We ran r2SCAN on orthorhombic SrCs2Br2Cl2 [I2_12_12_1, orthorhombic] and found that its high-frequency dielectric constant ε∞ (r2SCAN) is 2.71.

We ran r2SCAN on hexagonal ScLiCl2 [P6_3/mmc, hexagonal] and found that its density ρ is 2.92 g/cm³, its energy relative to the most stable decomposition products is 197 meV atom⁻¹ and its cohesive energy (E_coh) is 3.73 eV per atom.

We ran r²SCAN+D3 on lonsdaleite (C) [P63/mmc] and found that its formation energy from the elements is 0.12 eV per atom. Experiment gives C (diamond, Fd-3m) a formation enthalpy of 1.9 kJ/mol (from graphite).

We ran r²SCAN+U on Ca2NiWO6 [R3] and found that its formation energy from the elements is -2.60 eV per atom.

When CsKSnI6 [P3] is calculated with r²SCAN+rVV10, the magnetic moment per atom is 0.00 Bohr magnetons per atom.

When monoclinic Hg3Tl2S4 [C2, monoclinic] is calculated with HSE06, the calculated min. direct gap is 2.28 eV.

When monoclinic silver diphosphide [P2_1/c, monoclinic] is calculated with r²SCANh, the magnetic moment per atom is 0.00 Bohr magnetons per atom.

We ran r²SCAN+U on monoclinic CrZnF5 [C2/c, monoclinic] and found that its volume per atom is 12.1 A^3/atom.